Simulation summary

Formula & Symmetry & Theory & Result \\
\hline
ordered Ta$_{0.5}$Nb$_{0.5}$HfSe$_3$Te & P3m1 & r2SCAN+rVV10 & density 7.555 g/cm³; mean distance to the nearest neighbour 2.666 Å; lattice constant a 3.672 Å; lattice constant c 51.20 Å; mean distance from the Hf site to its 6 nearest neighbours 2.653 Å \\
Al$_2$O$_6$Zn$_3$ & R3m & r²SCAN & density 5.003 g/cm³; mean distance to the nearest neighbour 1.920 Å; lattice constant a 3.100 Å; lattice constant c 41.40 Å; mean distance from the Zn site to its 4 nearest neighbours 1.947 Å \\
BiCl$_6$Sc & R-3 & HSE06 & density 3.541 g/cm³; mean distance to the nearest neighbour 2.528 Å; lattice constant a 6.519 Å; lattice constant c 17.84 Å; mean distance from the Sc site to its 6 nearest neighbours 2.500 Å \\
ordered In$_{0.25}$Al$_{0.75}$P$_{0.75}$Sb$_{0.25}$ & Pmm2 & r²SCAN & density 3.584 g/cm³; mean distance to the nearest neighbour 2.448 Å; lattice constant a 4.064 Å; lattice constant b 4.065 Å; lattice constant c 11.51 Å; mean distance from the Sb site to its 4 nearest neighbours 2.612 Å \\
Fe$_3$MnSn$_4$ & R3 & PBEsol & density 9.179 g/cm³; mean distance to the nearest neighbour 2.589 Å; lattice constant a 7.089 Å; lattice constant c 8.696 Å; mean distance from the Sn site to its 13 nearest neighbours 2.883 Å \\
Cu$_2$Pd$_4$SiY & R-3m & r²SCAN & density 9.133 g/cm³; mean distance to the nearest neighbour 2.524 Å; lattice constant a 4.377 Å; lattice constant c 22.02 Å; mean distance from the Si site to its 8 nearest neighbours 2.551 Å \\
MoSn2S4Se2 & C2/m & r2SCAN+rVV10 & density 5.014 g/cm³; mean distance to the nearest neighbour 2.504 Å; lattice constant a 19.58 Å; lattice constant b 3.587 Å; lattice constant c 5.843 Å; β of the conventional cell 90.06 ° \\
Ti4TaGe5 & P4/mmm & r²SCAN & density 7.685 g/cm³; mean distance to the nearest neighbour 2.783 Å; lattice constant a 2.893 Å; lattice constant c 18.99 Å; mean distance from the Ge site to its 12 nearest neighbours 2.825 Å \\